[DFT-PBEsol] FePd₃ in No. 221, lattice fixed to that of Ni₃Fe: lowest q = 0 optical phonon frequency ν_opt (minus sign if imaginary) = 236.3 cm-1
[DFT-PBEsol] NbP in No. 109: lowest q = 0 optical phonon frequency ν_opt (minus sign if imaginary) = 185.6 cm-1
[PET-MAD-S 1.6 (machine-learned potential)] S₂MoO₉ in No. 123: lowest q = 0 optical phonon frequency ν_opt (minus sign if imaginary) = -593.0 cm-1
[DFT-r2SCAN] Pb₃La₅Br in No. 193: lowest q = 0 optical phonon frequency ν_opt (minus sign if imaginary) = 38.29 cm-1
[PET-OMat-S (machine-learned potential)] RhAl3 in Pm-3m, +2% uniaxial strain along [111], other dimensions held: lowest q = 0 optical phonon frequency ν_opt (minus sign if imaginary) = 90.06 cm-1
[PET-OMAD-S (machine-learned potential)] ReVTa in No. 74: lowest q = 0 optical phonon frequency ν_opt (minus sign if imaginary) = 115.5 cm-1
[PBE+D3(BJ)] AlGaAs₂ in No. 156, biaxial ε∥ = -1.6%, (0001) plane: lowest q = 0 optical phonon frequency ν_opt (minus sign if imaginary) = 58.78 cm-1
[DFT (LDA)] CdMgSeTe in No. 25: lowest q = 0 optical phonon frequency ν_opt (minus sign if imaginary) = 43.24 cm-1
[DFT-r2SCAN] NaCl-type InSb, biaxial ε∥ = +1.5%, (001) plane: lowest q = 0 optical phonon frequency ν_opt (minus sign if imaginary) = 82.14 cm-1
[PET-OMat-S (machine-learned potential)] TaW2CN2 in Amm2: lowest q = 0 optical phonon frequency ν_opt (minus sign if imaginary) = 122.3 cm-1
[DFT-r2SCAN] NaTl-type ZnLi in No. 227: lowest q = 0 optical phonon frequency ν_opt (minus sign if imaginary) = 141.9 cm-1
[vdW-DF-C09] CdCl2-type NiCl2 in R-3m, -3% biaxial strain in the (0001) plane, other dimensions held: lowest q = 0 optical phonon frequency ν_opt (minus sign if imaginary) = 186.5 cm-1
[PET-OMat-S (machine-learned potential)] ThPb2 in P4/nmm: lowest q = 0 optical phonon frequency ν_opt (minus sign if imaginary) = 34.22 cm-1
[revPBE] Ta₂Nb in No. 164: lowest q = 0 optical phonon frequency ν_opt (minus sign if imaginary) = -39.17 cm-1
[MACE-MPA-0 (machine-learned potential)] YAu2Cd in Fm-3m, on the lattice of YAu2In: lowest q = 0 optical phonon frequency ν_opt (minus sign if imaginary) = 57.54 cm-1
[DFT-PBE] GeBi₂Te₄ in No. 119: lowest q = 0 optical phonon frequency ν_opt (minus sign if imaginary) = -99.70 cm-1